gaseous TaCl2Br2 (name: dibromodichlorotantalum) was studied in ωB97M-V//ωB97X-D3(BJ) (remark: not checked against measurements), where its vertical ionization energy equals 7.55 eV, its adiabatic ionization energy equals 7.15 eV, its vertical electron affinity equals 1.78 eV, its adiabatic electron affinity equals 2.08 eV and its anion vertical detachment energy equals 2.43 eV.